| Compound | Space group | Case | Functional | ΔH_sol(Pr) [eV] | Solution enthalpy ΔH_sol of Pr at the solid solubility limit [eV] | Volume change per Pr solute atom [Å³] |
|---|---|---|---|---|---|---|
| Mo3N2 | R-3m, No. 166 | Pr at infinite dilution | DFT (r2SCAN) | 1.43 | 3.62 | 13.4 |